Simulation summary

| crystal | space group | functional | result |
|---|---|---|---|
| Ti4MoIr3 intermetallic | #139 | r²SCAN | plasma frequency along the a axis 4.3 eV; ωp (E ∥ c) 3.1 eV |
| Y5SbP4 | #166 | PBEsol + spin-orbit coupling | ħω_p 2.5 eV; ⟨v_F²⟩^(1/2) 0.57 ×10⁶ m/s; electron–phonon coupling-weighted log-average phonon energy ħω_log 17 meV; root-mean-square phonon energy ħω_2 weighted by electron–phonon coupling 22 meV; product λ⟨ω²⟩ of electron-phonon coupling strength and mean-square phonon energy 87 meV²; phonon energy at which the cumulative electron-phonon coupling λ(ω) reaches half its total 18 meV |
| scandium nickel silicide Sc3Ni4Si4 | #71 | r²SCAN | ħω_p 2.8 eV; ⟨v_F²⟩^(1/2) 0.32 ×10⁶ m/s; electron–phonon coupling-weighted log-average phonon energy ħω_log 25 meV; root-mean-square phonon energy ħω_2 weighted by electron–phonon coupling 29 meV; product λ⟨ω²⟩ of electron-phonon coupling strength and mean-square phonon energy 220 meV²; phonon energy at which the cumulative electron-phonon coupling λ(ω) reaches half its total 23 meV |
| WRu7 intermetallic | #187 | r²SCAN | plasma frequency along the a axis 5.7 eV; ωp (E ∥ c) 6.5 eV |
| Zn15Ga intermetallic | #187 | r²SCAN | plasma frequency along the a axis 7.3 eV; ωp (E ∥ c) 9.2 eV |
| Y3Rh2PdSn3 | P-62m | PBEsol + spin-orbit coupling | plasma frequency along the a axis 2.5 eV; ωp (E ∥ c) 4.8 eV |
| RhGe | Pnma | r²SCAN | plasma frequency along the a axis 2.5 eV; ωp (E ∥ b) 5.8 eV; ωp (E ∥ c) 3.5 eV |
| MgAg2In intermetallic | #225 | r²SCAN | ħω_p 7.7 eV; ⟨v_F²⟩^(1/2) 1.45 ×10⁶ m/s; density of states at the Fermi level for both spins 0.20 per eV per atom; electron–phonon mass-enhancement parameter λ 0.31; transport electron-phonon coupling constant 0.32; phonon energy ħω where cumulative λtr(ω) reaches λtr/2 7.2 meV |